Calculated properties

HSE06 + one-dimensional multiphonon theory run on corundum (alumina), H_i–Mg_Al pair, net spin moment: 2 μB for charge +2, 1 μB for charge +1 (remark: it has rearranged away from the named sites; one charge is never the lowest (negative U); such values missed their lab check badly, and real capture can be far faster) finished: direct non-radiative multiphonon capture cross-section for holes at 300 K, defect initially in charge state +1 = 3.2e-19 cm², direct non-radiative multiphonon capture cross-section for holes at 150 K, defect initially in charge state +1 = 2.6e-20 cm², direct non-radiative multiphonon capture cross-section for holes at 450 K, defect initially in charge state +1 = 1.4e-18 cm², direct multiphonon rate coefficient for hole capture at T = 300 K into the defect with initial charge q = +1 = 2.6e-12 cm³/s, apparent activation energy Eσ for hole capture at charge +1, from the cross-section near 300 K = 0.10 eV
HSE06 + one-dimensional multiphonon theory run on wurtzite ZnO (P63mc), Cu on Zn's site, net spin 2 μB at charge +1 and 1 μB at charge 0 (remark: the carrier changes its orbital on the way; such values missed their lab check badly, and real capture can be far faster) finished: direct non-radiative multiphonon capture cross-section for holes at 300 K, defect initially in charge state 0 = 9.4e-16 cm², direct non-radiative multiphonon capture cross-section for holes at 150 K, defect initially in charge state 0 = 4.5e-16 cm², direct non-radiative multiphonon capture cross-section for holes at 450 K, defect initially in charge state 0 = 1.4e-15 cm², direct multiphonon rate coefficient for hole capture at T = 300 K into the defect with initial charge q = 0 = 8.4e-09 cm³/s, apparent activation energy Eσ for hole capture at charge 0, from the cross-section near 300 K = 0.03 eV
DD-r²SCAN + one-dimensional multiphonon theory with HSE06 coupling run on InGaZnO4 (P2/m), Al on Ga's site next to a vacancy of Zn, with its cations ordered, net spin 1 μB at charge +1 and 0 μB at charge 0 (remark: one charge is never the lowest (negative U); other routes probably dominate; such values missed their lab check badly, and real capture can be far faster) finished: direct nonradiative multiphonon electron capture cross section at T = 300 K, initial charge state +1 = 1.3e-15 cm²
HISS + one-dimensional multiphonon theory with HSE06 coupling run on wurtzite aluminum nitride (P63mc), O_i defect, net spin moment: 1 μB for charge -1, 0 μB for charge -2, metastable defect configuration for charge -2 (remark: one charge is never the lowest (negative U); one vibration describes it poorly; depends on where the coupling is taken; such values missed their lab check badly, and real capture can be far faster) finished: direct nonradiative multiphonon electron capture cross section at T = 300 K, initial charge state -1 = 1.8e-19 cm²
r²SCAN + one-dimensional multiphonon theory with HSE06 coupling run on diamond (carbon), Na_C defect, net spin moment: 1 μB for charge -2, 0 μB for charge -3 (remark: an unsure charge correction; the carrier changes its orbital on the way; other routes probably dominate; the repulsion is overstated; such values missed their lab check badly, and real capture can be far faster) finished: direct nonradiative multiphonon electron capture cross section at T = 300 K, initial charge state -2 = 1.3e-21 cm²
DD-r²SCAN + one-dimensional multiphonon theory with HSE06 coupling run on wurtzite gallium nitride, In_Ga–Fe_Ga pair, net spin moment: 4 μB for charge +1, 5 μB for charge 0 (remark: from an extrapolated curve; such values missed their lab check badly, and real capture can be far faster) finished: direct non-radiative multiphonon capture cross-section for holes at 300 K, defect initially in charge state 0 = 1.8e-14 cm²
DD-r²SCAN + one-dimensional multiphonon theory with HSE06 coupling run on 4H-silicon carbide, Cl_C–Be_Si pair, C_h–Si_k site pair, total magnetization 1 μ_B (q = 0) and 0 μ_B (q = -1) (remark: depends on the cell's size; such values missed their lab check badly, and real capture can be far faster) finished: direct nonradiative multiphonon electron capture cross section at T = 300 K, initial charge state 0 = 2.1e-14 cm²
HISS + one-dimensional multiphonon theory with HSE06 coupling run on rutile titanium dioxide, Mn_Ti defect, net spin moment: 3 μB for charge 0, 4 μB for charge -1 (remark: depends on the cell's size; the host also self-traps holes; other routes probably dominate; such values missed their lab check badly, and real capture can be far faster) finished: direct non-radiative multiphonon capture cross-section for holes at 300 K, defect initially in charge state -1 = 2.2e-20 cm²
HISS + one-dimensional multiphonon theory with HSE06 coupling run on monoclinic hafnium oxide, Ni_i defect, net spin moment: 1 μB for charge -1, 0 μB for charge -2 (remark: one charge is never the lowest (negative U); a lower electronic state was found; one vibration describes it poorly; such values missed their lab check badly, and real capture can be far faster) finished: direct nonradiative multiphonon electron capture cross section at T = 300 K, initial charge state -1 = 7.5e-21 cm²
HISS + one-dimensional multiphonon theory with HSE06 coupling run on silicon-I, Sb_Si–As_Si pair, net spin moment: 1 μB for charge +1, 0 μB for charge 0 (remark: it has rearranged away from the named sites; the pair isn't bound at some charges; one vibration describes it poorly; from an extrapolated curve; near or past the s-wave limit, so it only shows fast capture; such values missed their lab check badly, and real capture can be far faster) finished: direct nonradiative multiphonon electron capture cross section at T = 300 K, initial charge state +1 = 3.7e-12 cm²
DD-r²SCAN + one-dimensional multiphonon theory with HSE06 coupling run on rutile germanium dioxide (P42/mnm), Fe_Ge defect, net spin moment: 3 μB for charge +1, 2 μB for charge 0 (remark: other routes probably dominate; such values missed their lab check badly, and real capture can be far faster) finished: direct non-radiative multiphonon capture cross-section for holes at 300 K, defect initially in charge state 0 = 1.3e-21 cm²
DD-r²SCAN + one-dimensional multiphonon theory with HSE06 coupling run on zincblende gallium phosphide, Ga_P defect, net spin moment: 1 μB for charge -1, 0 μB for charge -2 (remark: other routes probably dominate; such values missed their lab check badly, and real capture can be far faster) finished: direct nonradiative multiphonon electron capture cross section at T = 300 K, initial charge state -1 = 2.6e-24 cm²